First-principles data

We ran r²SCAN on orthorhombic Ca-La-Ga compound CaLaGa [#63] and found that its volume-normalised absorption cross-section of a small spherical particle in water over 400–700 nm is 27 μm²/μm³ and its volume-normalised absorption cross-section of a small spherical particle in water over 700–1350 nm is 6.9 μm²/μm³.

When tetragonal Zr-Ru-Al compound ZrRuAl5 [#123] is calculated with r²SCAN, the E_f is -0.59 eV/atom.